Ni17Y2 (space group R-3m) was studied in PBE, where its heat of formation equals -0.20 eV per atom.